Computed values

compound, system, theory, remark, hole optical effective mass [m_e], unscreened plasma frequency [eV]
"2H-WSe2:Nb (P63/mmc, 12.5% W-site substitution, [Nb] = 2.0×10²¹ cm⁻³)", "bulk layered crystal, periodic array of neutral dopants, at the undoped r2SCAN+rVV10 lattice, no spin-orbit coupling", TASK on r²SCAN+rVV10 geometries, the same calculation in HSE06 missed its lab check; the sampled k-points may miss some valleys, 0.895, 1.76